## MgSc$_2$Pd$_4$Sn(11$\bar{2}$0) (space group R$\bar{3}$m), 11.4 Å film
r2SCAN results
surface formation energy: 1.25 J m-2

## Co2Pd3Ni (space group P3m1)
EAM (force field) results
bulk modulus B$_0$: 174 GPa